Calculated properties

rev-vdW-DF2 run on HF adsorbed on Cu(100), with half a layer of Cl in fourfold hollows (c(2×2)), coverage 0.99 per nm², intact (remark: not checked against measurements) finished: adsorption energy (negative if bound) = -0.14 eV